Simulation summary

Within r2SCAN, an interstitial Cu atom in ferroelectric LN (#161) (remark: the spin is unsure; a lower state may be missing; the guest may have taken a host atom's site) is found to have a local moment on the Cu atom (charge +2, in its PAW sphere) of 0.68 μB.